BaIr4In6 (space group I-42m) was studied in PET-MAD-S 1.6 (machine-learned potential), where its bulk modulus K equals 103 GPa.
Within DFT-HSE06, the (100) surface of TlSbF6 (space group C2/m, #12) (7.6 Å film) (remark: doubtful: it includes the strain energy of another functional's geometry) is found to have a surface formation energy of 0.05 J/m^2.
A Ga_{Ge} center in perovskite-type CdGeO3 (1 in 8) was studied in r2SCAN+rVV10, where its ΔE_sub equals 1.03 eV.
Within DFT-HSE06, YRb2CsI6 (space group R3, #146) is found to have a calculated largest spacing between adjacent energy levels near the Fermi level of 4.708 eV and a calculated highest occupied to lowest unoccupied eigenvalue gap of 4.708 eV.
Within OFR2, a P_{Ge} center (site 1 of 8) in SnGe8Si3 (space group P3m1, #156) (1 in 32) (remark: doubtful: the moment doesn't fit the electron count, so bands are partly filled on this k-mesh) is found to have a total spin magnetic moment of the cell of 0.543 μ_B and a maximum spin magnetic moment on a single atom of 0.031 μ_B.
The (010) surface of MnFe3Co (space group Cmmm) (9.9 Å film) was studied in HISS, where its magnetization M equals 2.79 Bohr magnetons per atom.
A F_{O} center (6-fold site) in BiLi3O4 (space group P2/c, #13) (4.17% F) was studied in DFT-HSE06, where its calculated largest spacing between adjacent energy levels near the Fermi level equals 1.407 eV, its calculated highest occupied to lowest unoccupied eigenvalue gap equals 1.142 eV, its total spin magnetic moment of the cell equals 1 μ_B and its maximum spin magnetic moment on a single atom equals 0.238 μ_B.
Within DFT-PBEsol, RhZrAs (space group Pnma, #62) is found to have a G_VRH of 94.57 GPa, a Hill-averaged Young's modulus of 244.3 GPa and a νH of 0.292.